First-principles data

crystal  system  theory  remark  result
a-InGaZnO₄ (cooling rate 3 K/ps)  defect-free, melt-quenched sample 7  HSE06 ΔSCF on r²SCAN geometries  such values missed their lab check; a learned potential made the glass  change in the average core-level separation Eb(O 1s) − Eb(In 3d) compared with the In₂O₃ crystal 0.12 eV; change in the mean core-level separation Eb(O 1s) − Eb(Ga 2p) compared with the β-Ga₂O₃ crystal -0.18 eV; change in the average core-level separation Eb(O 1s) − Eb(Zn 2p) compared with the ZnO crystal -0.20 eV
non-crystalline SiO₂ carrying 4.1 OH per nm² of surface  C atom (in C3H10N, which has no bond to the surface; bonded to 2 H, N and C) of reacted HNEtMe (turned into C3H10N (with H from the slab, with no bond to the surface)), adsorption density 0.69 nm⁻²  r²SCAN on r²SCAN+rVV10 geometries  one small patch, and a learned potential made the glass; the surface is metastable, as it has a lower form; other products may be lower  initial-state Bader charge of C (no core hole) 0.35 e; Bader charge on core-ionised C, counting the hole's positive charge -0.78 e; number of electrons gained by the adsorbate on core-hole formation from Bader analysis, which overestimates the charge transfer 0.08